Calculated properties

tetragonal KTi2CP [P4mm], -2.25% biaxial strain in the (110) plane by MACE-MPA-0 (machine-learned potential) -> ΔE vs. the undeformed cell 7.379 meV/atom, average in-plane stress (σ<sub>xx</sub> + σ<sub>yy</sub>)/2 (tensile > 0) -2.561 GPa
CoAgAl [P3m1, #156] by r²SCAN -> DOS near E<sub>F</sub> (about ±0.2 eV) 0.385 states/eV per atom, average electron speed at the Fermi level 5.279 10⁵ m/s, spin polarization ratio near the Fermi energy -8.07 %, maximum local spin moment 1.642 μB
Ag8Cu7Al [P3m1], +1.5% uniaxial strain along [11-20] by GGA-PBE -> volume 15 Å3/atom
geikielite (MgTiO<sub>3</sub>) by GGA-PBE -> D<sub>calc</sub> 3.797 g/cm³, mean nearest-neighbor separation 1.913 angstrom, a-axis length 5.096 angstrom, unit cell dimension c 14.02 angstrom, shortest interatomic distance involving Ti 1.875 angstrom [experiment: density = 4.05 g/cm³ (geikielite, natural mineral, specific gravity), a = 5.086 Å (geikielite)]
Ge2SeTe [P4/mmm] by MACE-MPA-0 (machine-learned potential) -> volume 25 Å3/atom
GaAl<sub>2</sub>PAs<sub>2</sub> [P3m1, #156], uniaxially strained by -1% along [0001] by GW (G0W0 from LDA) -> calculated bandgap energy 1.6 eV
Ba2Ag2PBi [P-6m2] by MS2 (remark: doubtful: it includes the strain energy of another functional's geometry) -> ΔE<sub>f</sub> -0.7 eV/atom
Nb2VRe [P2/m] by r2SCAN+rVV10 (remark: doubtful: it includes the strain energy of another functional's geometry) -> ΔE<sub>f</sub> -0.1 eV/atom
PtZnGa<sub>2</sub> [P-3m1, #164] by GGA-PBE -> volume 18 Å3/atom
IrRhCo<sub>2</sub> [Cm, #8] by GGA-PBEsol -> shortest Rh nearest-neighbour distance 2.528 angstrom, distance from rhodium to the furthest atom in its first coordination sphere 2.624 angstrom
TaNbC<sub>2</sub> [P-6m2, #187] by GGA-PBE -> D<sub>calc</sub> 9.384 g/cm³, mean nearest-neighbor separation 2.140 angstrom, a-axis length 3.706 angstrom, unit cell dimension c 4.431 angstrom, mean bond length between the C site and its 4 nearest neighbours 2.159 angstrom
In<sub>2</sub>SeS [P-6m2, #187] by PET-OMat-S+D3(BJ) (machine-learned potential) -> K<sub>0</sub> 31 GPa